Q: What does r2SCAN give for the (110) facet of CuZn2Au3Si2Te8 in P-4, no. 81 (remark: may be polar)?
A: The surface energy σ is 0.3 J/m2.